Calculated properties

Calculations on the KTb2I7 (11-1) surface in C2/m (against: Si) with band alignment (HSE06, as a correction to r²SCAN+rVV10) (remark: about 0.8 eV more on a face of like energy; 4f levels left out) yield a CBO vs Si (HSE06, most stable facet) of 1.12 eV.

With band alignment (HSE06, as a correction to r²SCAN+U+rVV10), we obtain for the La2NiHfO6 (010) surface in P21/c (against: Si) (remark: about 1.2 eV more on a face of like energy) a CBO vs Si (HSE06, most stable facet) of 3.36 eV.